DFT results

With revPBE, we obtain for a sheet of TiTe2 a work function of 4.54 eV.
Calculations on a free-standing 2D crystal of WS2 (tungsten sulfide) (+3% biaxial strain in its plane) with PBE yield a work function of 5.77 eV.
Calculations on a free-standing 2D crystal of PdTaNbS6 (palladium tantalum niobium sulfide) (+1% biaxial strain in its plane) with PW91 yield a work function of 5.54 eV.
Calculations on a free-standing 2D crystal of PdV2S4Se2 with PBE yield a work function of 5.60 eV.
With PBEsol, we obtain for a sheet of VSe2 (-0.5% uniaxial strain along a shortest lattice vector) (remark: not the ground state) a work function of 5.03 eV.
Calculations on a free-standing 2D crystal of NbTiS4 (niobium titanium sulfide) (on the lattice of NbWS4) with r2SCAN yield a work function of 6.29 eV.
With WC, we obtain for a free-standing 2D crystal of ReSSe (remark: doubtful) a work function of 4.29 eV.
Calculations on a free-standing 2D crystal of VS2 (vanadium sulfide) with PBEsol (remark: doubtful: a missing or small moment may come from starting with too little spin, or none) yield a work function of 5.50 eV.
With PBEsol, we obtain for a sheet of HfTe5 a work function of 4.44 eV.
Calculations on a free-standing 2D crystal of TiSn2Se6 (titanium tin selenide) (-3% uniaxial strain along a shortest lattice vector) with HSE06 yield a work function of 5.73 eV.
Calculations on a free-standing 2D crystal of HfMoS4 (hafnium molybdenum sulfide) with PBEsol yield a work function of 6.18 eV.
With PBE, we obtain for a free-standing 2D crystal of HfNbS4 (hafnium niobium sulfide) a work function of 5.41 eV.
Calculations on a free-standing 2D crystal of TaSnS3Se (+2% biaxial strain in its plane) with PBE yield a work function of 5.44 eV.
With PBE, we obtain for a free-standing 2D crystal of ZnSiS3 (on the lattice of CdSiS3) (remark: doubtful) a work function of 5.28 eV.
Calculations on a sheet of TaMoS2Se2 with PBEsol yield a work function of 5.08 eV.
Calculations on a free-standing 2D crystal of Fe2SbCl (on the lattice of Fe2AsCl) with PBE (remark: doubtful) yield a work function of 4.93 eV.
Calculations on a free-standing 2D crystal of MoReS4 (molybdenum rhenium sulfide) with r2SCAN+SOC yield a work function of 4.55 eV.
Calculations on a free-standing 2D crystal of TaS2 (tantalum sulfide) with PBEsol yield a work function of 5.11 eV.
With r2SCAN, we obtain for a free-standing 2D crystal of YCl (yttrium chloride) a work function of 4.74 eV.
Calculations on a free-standing 2D crystal of CuSnO2 (copper tin oxide) with PBE+D3(BJ) (remark: doubtful) yield a work function of 4.91 eV.
With rSCAN, we obtain for a free-standing 2D crystal of CuCoSeTe (remark: doubtful) a work function of 4.94 eV.
Calculations on a sheet of NbSSe with r2SCAN (remark: doubtful) yield a work function of 5.94 eV.
Calculations on a sheet of MoSTe with r2SCAN yield a work function of 4.49 eV.
Calculations on a free-standing 2D crystal of TaSe2 (tantalum selenide) (-2% biaxial strain in its plane) with PBE yield a work function of 5.49 eV.